Computed values

Crystal & Space group & Method & Result \\
\hline
HfLu$_2$Rb$_2$O$_6$ & Cm & r2SCAN+rVV10 & net magnetic moment μ 0.0 μ_B/atom \\
Co$_2$HfGe$_2$ & I4/mmm & r²SCAN & formation enthalpy -0.3 eV atom⁻¹ \\
BaLiSb & P6$_3$/mmc & HSE06 & theoretical minimum direct energy gap 1.45 eV; theoretical fundamental gap including spin–orbit effects 1.05 eV \\
RbIBrCl & P21/m & r2SCAN+rVV10 & formation enthalpy -1.2 eV atom⁻¹ \\
α-Li$_3$BN$_2$ & - & r²SCAN & net magnetic moment μ 0.0 μ_B/atom \\
CuYTe$_2$ & P6$_3$mc & HSE06 & theoretical minimum direct energy gap 2.04 eV; volumetric mass density 5.91 g cm⁻³; formation energy ΔE$_{cp}$ relative to the most competing phases 23 meV atom⁻¹ \\
IrRhO$_4$ & P2/c & r²SCAN & planar-surface α$_s$ 62 %; T$_{vis}$ (daylight, 200 nm thick film) 0.0 % \\
ScBr$_2$O$_6$Cl & C2 & LDA & net magnetic moment μ 0.0 μ_B/atom \\
BeNH & Pmn2$_1$ & r2SCAN+rVV10 & net magnetic moment μ 0.0 μ_B/atom \\
HfZr & P-6m2 & r²SCAN & volumetric mass density 9.77 g cm⁻³; formation energy ΔE$_{cp}$ relative to the most competing phases 31 meV atom⁻¹; cohesive energy 6.02 eV atom⁻¹; Fermi-level density of states 0.68 per eV per atom \\
IrTe$_6$I$_3$ & R-3c & HSE06 & HSE06 band gap 1.34 eV \\
ThPaPt2 & P21/c & PBEsol & ħω_p (minimum over directions) 1.70 eV; intraband plasma frequency maximised over crystal directions 2.50 eV; RMS Fermi velocity v$_F$,rms 1.73 10⁵ m/s; ρλ product 20.7 10⁻¹⁶ Ω m²; ρ × λ (best axis) 14.9 10⁻¹⁶ Ω m²; ρλ along the worst axis 30.4 10⁻¹⁶ Ω m² \\